According to GGA-PBEsol, LaPdCuLi (R3m) (under +1.2% shear between [11-20] and [1-100]) has a density of states within about 0.2 eV of the Fermi level of 0.500 states/eV per atom, a mean Fermi velocity of 4.294 10⁵ m/s, an energy relative to the unstrained cell of 0.241 meV/atom and a shear stress of 0.327 GPa. At the HSE06 level, Pt2Pb3 (P-3m1) (on the lattice of Pt2In3) shows a density of states within about 0.2 eV of the Fermi level of 0.321 states/eV per atom. At the TM level, CaLaZn (I4mm) (ε_[100] = +0.8%, uniaxial) shows a density of states within about 0.2 eV of the Fermi level of 0.950 states/eV per atom and a mean Fermi velocity of 2.547 10⁵ m/s. According to mBEEF, Mn2CrS6 (C2/m) has a density of states within about 0.2 eV of the Fermi level of 0.273 states/eV per atom, a spin polarisation near the Fermi level of 70.44 % and a largest spin moment on one atom of 3.175 μB.